Computed values

Q: What does HSE06 give for BeB2C2 [Pnnm]?
A: The density is 2.441 g/cm³, the mean distance to the nearest neighbour is 1.649 Å, the lattice constant a is 4.608 Å, the lattice constant b is 6.029 Å, the lattice constant c is 2.677 Å and the mean distance from the Be site to its 12 nearest neighbours is 2.156 Å.

Q: What does HSE06 give for anti-rutile dititanium nitride ((110) biaxial strain, ε = -2%)?
A: The density of states within about 0.2 eV of the Fermi level is 0.333 states/eV per atom, the energy relative to the unstrained cell is 16.64 meV/atom and the mean in-plane stress, positive in tension is -11.61 GPa.